| Crystal | Method | C–N distance in the transition state, breaking bond [Å] | Modulus of the imaginary harmonic frequency of the transition structure on a rigid slab [cm^-1] | Bader charge on the adsorbate in the transition state (net) [e] | ZPE correction to the forward barrier [eV] |
|---|---|---|---|---|---|
| the reaction CN* → C* + N* on Al-terminated D023-ZrAl3(110) | rev-vdW-DF2 | 1.98 | 237 | -4.15 | -0.05 |
| the reaction CHNH2* → NH2* + CH* on Sc/Si-terminated ScSi(010) (axes c < a < b) | rev-vdW-DF2 | 2.05 | 415 | -1.53 | -0.10 |